First-principles data

reaction Mo(EtCp)* + O* → Mo* + cyclo[C(CH2CH3)(O)CHCHCHCH]* on Mo(110)
functional: r2SCAN+rVV10//rev-vdW-DF2
remark: this method puts whole depositions too far uphill
Δ<sub>r</sub>E for separately adsorbed species: 1.65 eV

hydrogenated amorphous silicon carbon nitride (SiCN:H) with 39 at.% H (model composition Si<sub>36</sub>N<sub>22</sub>C<sub>28</sub>H<sub>54</sub>), reaction Si-N + CH3OH → Si-OCH3 + H-N of one molecule with one Si-N bond, single site selected for low TS energy: bond length 1.77 Å, attacked Si bound to 2 N and 2 C, leaving N bound to 1 H and 2 Si at 116° and 118° to the breaking bond
functional: PBE0-D3(BJ) on r2SCAN+rVV10 geometries
remark: the same calculation in r2SCAN+rVV10 missed its lab check on reaction energies; the glass is a bond-switching model; the attacked bond doesn't fully break
ΔE<sub>r</sub> with respect to the isolated gas molecule and the empty glass host (exothermic if < 0): -0.78 eV